Computed values

CCSD(T)//ωB97X-D3(BJ) run on the gas-phase dissociative ionization e⁻ + IrClBr → IrCl + Br⁺ + 2 e⁻ (remark: not checked against measurements; includes a large, rough spin-orbit shift) finished: 0 K thermochemical threshold energy = 15.12 eV
ωB97M-V//ωB97X-D3(BJ) run on gas-phase ion-pair formation e⁻ + Si(allyl)(OMe)3 → Si(allyl)(OMe)2⁺ (rearranged) + OCH3⁻ + e⁻ (remark: not checked against measurements) finished: 0 K thermochemical threshold energy = 9.57 eV
PBE0-D3(BJ)//ωB97X-D3(BJ) run on F⁻ formation from gaseous TiF₄(C₂H₄) by electron-induced ion-pair dissociation, leaving TiF₃(C₂H₄)⁺ (remark: not checked against measurements) finished: 0 K thermochemical threshold energy = 9.72 eV
r²SCAN-D4//ωB97X-D3(BJ) run on gas-phase electron-impact dissociative ionization CHF₂CHF + e⁻ → H⁺ + C₂HF₃ + 2e⁻, parent molecule: 1,2,2-trifluoroethyl radical (remark: not checked against measurements) finished: 0 K thermochemical threshold energy = 15.57 eV
ωB97M-V//ωB97X-D3(BJ) run on the gas-phase dissociative electron attachment e⁻ + VCl3(NHMe) → VCl3 + NHMe⁻ (remark: not checked against measurements) finished: 0 K thermochemical threshold energy = 2.28 eV
PBE0-D3(BJ)//ωB97X-D3(BJ) run on the gas-phase dissociative ionization e⁻ + TiCl2(NMe2) → TiCl(NMe2)⁺ + Cl + 2 e⁻ (remark: not checked against measurements) finished: 0 K thermochemical threshold energy = 11.53 eV
PBE0-D3(BJ)//ωB97X-D3(BJ) run on gas-phase negative ion formation via e⁻ + RuOI → RuI⁻ + O (remark: not checked against measurements; a ground state's spin is unsure) finished: 0 K thermochemical threshold energy = 3.09 eV
ωB97M-V//ωB97X-D3(BJ) run on the gas-phase dissociative electron attachment e⁻ + Si(NMe2)2(OEt) → Si(NMe2)(OEt) + NMe2⁻ (remark: not checked against measurements) finished: 0 K thermochemical threshold energy = 1.26 eV
r²SCAN-D4//ωB97X-D3(BJ) run on gas-phase dissociative ionization e⁻ + SiCpH → SiCp + H⁺ + 2 e⁻ (remark: not checked against measurements) finished: 0 K thermochemical threshold energy = 16.57 eV
ωB97M-V//ωB97X-D3(BJ) run on gas-phase dissociative ionization e⁻ + SnH3(NHMe) → SnH3⁺ + NHMe + 2 e⁻ (remark: not checked against measurements) finished: 0 K thermochemical threshold energy = 10.35 eV
r²SCAN-D4//ωB97X-D3(BJ) run on gas-phase electron-impact dissociative ionization CHF₂CF₂CH₂F + e⁻ → F⁺ + CHF₂CFCH₂F + 2e⁻, parent molecule: 1,1,2,2,3-pentafluoropropane finished: 0 K thermochemical threshold energy = 22.38 eV
PBE0-D3(BJ)//ωB97X-D3(BJ) run on gas-phase dissociative electron attachment e⁻ + CF2=CFCH=CH2 → CH2CCFCF2 + H⁻, parent molecule: 1,1,2-trifluoro-1,3-butadiene (remark: not checked against measurements) finished: 0 K thermochemical threshold energy = 3.71 eV